compound, case, method, remark, result
gas-phase reaction AlH2(NH2) → AlH2 + NH2, -, a collision-limit estimate on ωB97M-V//PBE0-D3(BJ), not checked against measurements, log10 of the upper limit to the high-pressure-limit rate constant (s⁻¹) at 200 °C -33.1; log10 of the upper limit to the high-pressure-limit rate constant (s⁻¹) at 300 °C -24.2; log10 of the upper limit to the high-pressure-limit rate constant (s⁻¹) at 400 °C -18.0
gas-phase reaction [Ag(OH)]2 → 2 Ag(OH), -, a collision-limit estimate on PBE0-D3(BJ), not checked against measurements, log10 of the upper limit to the high-pressure-limit rate constant (s⁻¹) at 200 °C -0.4; log10 of the upper limit to the high-pressure-limit rate constant (s⁻¹) at 300 °C 2.7; log10 of the upper limit to the high-pressure-limit rate constant (s⁻¹) at 400 °C 4.8
gas-phase reaction InMe2(GeH3) → InMe2 + GeH3, -, a collision-limit estimate on PBE0-D3(BJ), not checked against measurements, log10 of the upper limit to the high-pressure-limit rate constant (s⁻¹) at 200 °C -10.6; log10 of the upper limit to the high-pressure-limit rate constant (s⁻¹) at 300 °C -5.8; log10 of the upper limit to the high-pressure-limit rate constant (s⁻¹) at 400 °C -2.4
gas-phase reaction In(iPr-amd)3 → In(iPr-amd)2 + iPr-amd, "iPr-amd: N,N'-diisopropylacetamidinato", a collision-limit estimate on ωB97M-V//PBE0-D3(BJ), not checked against measurements, log10 of the upper limit to the high-pressure-limit rate constant (s⁻¹) at 200 °C -16.9; log10 of the upper limit to the high-pressure-limit rate constant (s⁻¹) at 300 °C -10.1; log10 of the upper limit to the high-pressure-limit rate constant (s⁻¹) at 400 °C -5.3
gas-phase reaction Al(NMe2)2(OH) → Al(NMe2)(OH) + NMe2, -, a collision-limit estimate on ωB97M(2)//PBE0-D3(BJ), not checked against measurements, log10 of the upper limit to the high-pressure-limit rate constant (s⁻¹) at 200 °C -22.3; log10 of the upper limit to the high-pressure-limit rate constant (s⁻¹) at 300 °C -15.0; log10 of the upper limit to the high-pressure-limit rate constant (s⁻¹) at 400 °C -9.9
the gas-phase reaction Mg(dmae)2 → Mg(dmae) + dmae, dmae: 2-dimethylaminoethoxo, a collision-limit estimate on ωB97M(2)//PBE0-D3(BJ), not checked against measurements, log10 of the upper limit to the high-pressure-limit rate constant (s⁻¹) at 200 °C -31.9; log10 of the upper limit to the high-pressure-limit rate constant (s⁻¹) at 300 °C -22.6; log10 of the upper limit to the high-pressure-limit rate constant (s⁻¹) at 400 °C -16.0
gas-phase reaction GeCl2(NH2)2 → GeCl(NH2)2 + Cl, -, a collision-limit estimate on ωB97M(2)//PBE0-D3(BJ), not checked against measurements, log10 of the upper limit to the high-pressure-limit rate constant (s⁻¹) at 200 °C -27.2; log10 of the upper limit to the high-pressure-limit rate constant (s⁻¹) at 300 °C -19.4; log10 of the upper limit to the high-pressure-limit rate constant (s⁻¹) at 400 °C -14.0
gas-phase reaction SnCl2 → SnCl + Cl, -, a collision-limit estimate on r2SCAN-D4//PBE0-D3(BJ), not checked against measurements; spin-orbit coupling is treated only roughly, log10 of the upper limit to the high-pressure-limit rate constant (s⁻¹) at 200 °C -26.7; log10 of the upper limit to the high-pressure-limit rate constant (s⁻¹) at 300 °C -19.3; log10 of the upper limit to the high-pressure-limit rate constant (s⁻¹) at 400 °C -14.1
gas-phase reaction Ir(Me-amd)(CO)2 → Ir(Me-amd)(CO) + CO, "Me-amd: N,N'-dimethylacetamidinato", a collision-limit estimate on ωB97M-V//PBE0-D3(BJ), not checked against measurements, log10 of the upper limit to the high-pressure-limit rate constant (s⁻¹) at 200 °C -10.6; log10 of the upper limit to the high-pressure-limit rate constant (s⁻¹) at 300 °C -5.5; log10 of the upper limit to the high-pressure-limit rate constant (s⁻¹) at 400 °C -2.0
gas-phase reaction TaCl3(NH2)2 → TaCl2(NH2)2 + Cl, -, a collision-limit estimate on ωB97M-V//PBE0-D3(BJ), not checked against measurements, log10 of the upper limit to the high-pressure-limit rate constant (s⁻¹) at 200 °C -25.2; log10 of the upper limit to the high-pressure-limit rate constant (s⁻¹) at 300 °C -17.8; log10 of the upper limit to the high-pressure-limit rate constant (s⁻¹) at 400 °C -12.6
gas-phase reaction [La(NCO)3]2 → 2 La(NCO)3, -, a collision-limit estimate on ωB97M-V//PBE0-D3(BJ), "not checked against measurements; unsure, as CCSD(T) disagrees; the dimer is a loose pair", log10 of the upper limit to the high-pressure-limit rate constant (s⁻¹) at 200 °C -10.5; log10 of the upper limit to the high-pressure-limit rate constant (s⁻¹) at 300 °C -5.1; log10 of the upper limit to the high-pressure-limit rate constant (s⁻¹) at 400 °C -1.3
gas-phase reaction Ir(acac)(CO)2 → Ir(CO)2 + acac, acac: acetylacetonato, a collision-limit estimate on r2SCAN-D4//PBE0-D3(BJ), not checked against measurements; spin-orbit coupling is treated only roughly, log10 of the upper limit to the high-pressure-limit rate constant (s⁻¹) at 200 °C -28.7; log10 of the upper limit to the high-pressure-limit rate constant (s⁻¹) at 300 °C -20.1; log10 of the upper limit to the high-pressure-limit rate constant (s⁻¹) at 400 °C -14.1
the gas-phase reaction Fe(CO)4(NH3) → Fe(CO)4 + NH3, -, a collision-limit estimate on r2SCAN-D4//PBE0-D3(BJ), not checked against measurements; a ground state's spin is unsure, log10 of the upper limit to the high-pressure-limit rate constant (s⁻¹) at 200 °C 6.8; log10 of the upper limit to the high-pressure-limit rate constant (s⁻¹) at 300 °C 8.9; log10 of the upper limit to the high-pressure-limit rate constant (s⁻¹) at 400 °C 10.3
the gas-phase reaction [CuBr]2 → 2 CuBr, -, a collision-limit estimate on ωB97M-V//PBE0-D3(BJ), not checked against measurements, log10 of the upper limit to the high-pressure-limit rate constant (s⁻¹) at 200 °C -6.8; log10 of the upper limit to the high-pressure-limit rate constant (s⁻¹) at 300 °C -2.7; log10 of the upper limit to the high-pressure-limit rate constant (s⁻¹) at 400 °C 0.2
gas-phase reaction IrCp(CO)(N2) → IrCp(N2) + CO, -, a collision-limit estimate on ωB97M-V//PBE0-D3(BJ), not checked against measurements, log10 of the upper limit to the high-pressure-limit rate constant (s⁻¹) at 200 °C -9.8; log10 of the upper limit to the high-pressure-limit rate constant (s⁻¹) at 300 °C -4.9; log10 of the upper limit to the high-pressure-limit rate constant (s⁻¹) at 400 °C -1.5
gas-phase reaction W(iPr)Cl5 → WCl5 + iPr, -, a collision-limit estimate on ωB97M-V//PBE0-D3(BJ), not checked against measurements; spin-orbit coupling is treated only roughly; at the collision or kT/h limit, log10 of the upper limit to the high-pressure-limit rate constant (s⁻¹) at 300 °C 13.1; log10 of the upper limit to the high-pressure-limit rate constant (s⁻¹) at 400 °C 13.1